Simulation summary

MoW2S3Se3, substitutional iodine on the selenium site (I_Se) (site 3 of 3) in a sheet, 11.1% I by DFT (PBE) -> z_max − z_min of the atomic positions 3.891 Å, mean dopant-site bond length (CN = 3) 2.887 Å, relative change in area per atom 0.753 %